crystal; space group; case; functional; remark; result
a single In adatom on bare Si(100), with buckled dimers (p(2×2)); -; -; transition-state theory on PBEsol with r2SCAN+rVV10's prefactor; "the same calculation in r2SCAN+rVV10 missed its lab check on barriers; the search for paths was incomplete; a saddle lies slightly off the traced path"; "k_hop per path along the easiest direction (T = 25 °C) 1.1e+08 s⁻¹; k_hop per path along the easiest direction (T = 100 °C) 8.6e+08 s⁻¹; k_hop per path along the easiest direction (T = 250 °C) 9.3e+09 s⁻¹; k_hop per path along the easiest direction (T = 400 °C) 3.5e+10 s⁻¹"
NH2/NH-terminated β-Si3N4(0001) with 6.0 NH2 nm⁻² and 6.0 NH nm⁻²; -; "C atom (in a molecule with no bond to the surface; bonded to 2 H, N and C; one of 8 alike) of intact adsorbed Hf(NEt2)4, coverage 0.67 per nm²"; HSE06 ΔSCF on r2SCAN+rVV10 geometries; its lab check passed, but had no case like this; C 1s core-level binding energy (CLBE, from the surface's pre-adsorption vacuum level, aligned to one measured peak) 289.74 eV
W; Im-3m; vacancy-mediated migration of osmium, on W's site, paired with a vacancy of W; optB86b-vdW on r2SCAN geometries; the same calculation in r2SCAN missed its lab check on differences between solutes; "intrinsic diffusion activation energy (equilibrium vacancies) 4.39 eV; extrinsic diffusion activation energy (fixed vacancy concentration) 1.11 eV"
an O vacancy with added H near the interface of HfO2 on Ge(001); -; 0.4 Å into the amorphous HfO2 from interface 1, the upper (001) face of Ge against HfO2; HSE06; "one site in one model; this method missed its lab check"; a_iso (73Ge, atom with the most spin, q = +2) -276.0 MHz
Zn4SeS3; P-43m; C on Zn's site, an ordered alloy; r2SCAN with HSE06 band edges; a charge may not be stable; zero-phonon line (ZPL) for hole capture at q = 0 1.54 eV
amorphous In-Zn-O with In:Zn = 5:1; -; "O atom (of a hydroxyl; neighbours In at 2.18 Å (which has 6 O), In at 2.19 Å (5 O), In at 2.32 Å (6 O); H at 0.983 Å; 0.98 Å from the defect) at interstitial H (charge +1; as a hydroxyl; nearest metals Zn at 2.3 Å, In at 2.4 Å, In at 2.4 Å, In at 2.6 Å and In at 3.7 Å), 1 eV broadening, energy scale calibrated to ZnO's measured peak"; LAK with a full core hole on r2SCAN geometries; "not checked against measurements; a learned potential made the glass"; "O K-edge XANES peak height (absolute cross section, peak 1 of 2) 1.17 Mb; O K-edge XAS peak cross-section (peak 2 of 2) 0.97 Mb"
the reaction Ti(N(CH3)2)Cl2* → Ti(N(CH3)2)Cl* + Cl* on Si-terminated C49-TiSi2(021) (axes a < c < b); -; -; harmonic transition-state theory on RPBE//rev-vdW-DF2; -; "log₁₀ of the forward rate constant k_f (s⁻¹) at 200 °C 8.5; log₁₀ of the forward rate constant k_f (s⁻¹) at 300 °C 9.1; log₁₀ of the forward rate constant k_f (s⁻¹) at 400 °C 9.6; log10 of the reverse reaction rate per site in s⁻¹ at unit coverages and 300 °C 7.7"
reaction NiCp(NO)* → Ni(cyclo[CCHCHCHCH])(NO)* + H* on Ni-terminated δ-Ni2Si(100) (axes b < a < c) precovered with 13.4 Si per nm²; -; 1.05 nm² cell; r2SCAN+rVV10//rev-vdW-DF2; "the same calculation in rev-vdW-DF2 missed its lab check on clean surfaces' barriers; an adsorbed state may be short-lived; the surface itself rearranges"; E_TS − E_IS, with the adsorbed reactant as initial state 1.89 eV
pristine copper (111) substrate; -; "C atom (bonded to 3 H and O; one of 3 alike) of intact adsorbed SiPh(OMe)3, coverage 0.67 per nm²"; r2SCAN on r2SCAN+rVV10 geometries; -; "initial-state Bader charge of C (no core hole) 0.41 e; q_Bader(C) with the core hole (hole charge included) -0.63 e; Bader electrons gained by the adsorbate upon core-hole creation (overestimates the charge transfer) 0.43; difference between the highest and lowest initial-state C 1s shifts of like atoms 0.27 eV"
a bilayer of PtSSe (Se-Pt-S from the bottom) on PtS2 midway between AbC AbC and AbC BcA stacking; -; sites lettered from the bottom, anions in capitals, strained to a common lattice; HSE06-D3(BJ) on r2SCAN+rVV10 geometries; not checked against measurements; ΔV (top vacuum − bottom vacuum) -689.4 mV
(Na, Nb) co-substituted perovskite CaTiO3 (4 Na on Ca sites and 4 Nb on Ti sites per 8 formula units); -; one quasi-random cell, stress-free, space group P1; r2SCAN+rVV10; not checked against measurements; "relative contribution of O orbitals to the VB edge 0.96; normalized projection of the CBM onto Nb atoms 0.63; normalized projection of the CBM onto Ti atoms 0.30; normalized projection of the CBM onto O atoms 0.06"
rutile SnO2; P42/mnm; nitrogen incorporated on the oxygen sublattice, net spin 2 μB at charge +3 and 1 μB at charge +2; HSE06 + one-dimensional multiphonon theory; "it has rearranged away from the named sites; one charge is never the lowest (negative U); from an extrapolated curve; other routes probably dominate; depends on where the coupling is taken; such values missed their lab check badly, and real capture can be far faster"; "electron-capture cross section of the +3 charge state at room temperature, direct multiphonon process 7.7e-15 cm²; electron-capture cross section of the +3 charge state at 150 K, direct multiphonon process 1e-14 cm²; electron-capture cross section of the +3 charge state at 450 K, direct multiphonon process 6.4e-15 cm²; direct multiphonon rate coefficient for electron capture at room temperature into the defect with initial charge q = +3 1.9e-07 cm³/s; activation energy of the electron capture cross-section near 300 K, charge state +3 -0.01 eV"
amorphous In-Ga-O with In:Ga = 1:5; -; "O atom (bonded to 3 Ga; 2.82 Å from the defect) at an O vacancy (charge +2; the missing O was bonded to 1 In and 2 Ga; nearest metals In at 1.9 Å, Ga at 2.0 Å, Ga at 2.6 Å, Ga at 2.7 Å and In at 3.3 Å)"; r2SCAN; "such values missed their lab check; a learned potential made the glass; includes a lasting rearrangement of the glass"; "¹⁷O quadrupole coupling constant (C_Q) 5.37 MHz; asymmetry parameter η of the electric field gradient tensor 0.54"
the reaction MoN(PF3)2* → MoN(PF3)* + PF3* on Mo/N-terminated β-Mo2N(001); -; -; optB88-vdW//rev-vdW-DF2; "this method puts whole depositions too far uphill; a ligand is bound by another atom than usual"; ΔE_rxn (species adsorbed separately) 0.00 eV
amorphous In-Ga oxide (In:Ga = 1:1); -; "O atom (bonded to 3 Ga; 3.46 Å from the defect) at an O vacancy holding one H (charge -1; as H on metal; the missing O was bonded to 1 In and 2 Ga; nearest metals Ga at 2.0 Å, Ga at 2.2 Å, In at 2.3 Å, In at 2.8 Å and In at 3.5 Å)"; r2SCAN; "such values missed their lab check; a learned potential made the glass; metals trap two of the electrons, and in HSE06 such forms are almost never as stable as charge +1; includes a lasting rearrangement of the glass"; "¹⁷O quadrupole coupling constant (C_Q) 4.22 MHz; asymmetry parameter η of the electric field gradient tensor 0.53"
BH2 adsorbed on Br-precovered Mo(321) with 7.2 Br atoms per nm²; -; 1.11 nm² cell; rev-vdW-DF2; -; "net charge of the adsorbed species by Bader analysis -0.75 e; ΔΦ_ads -0.05 eV; upper end of the adsorbate's harmonic vibrational spectrum 2455 1/cm"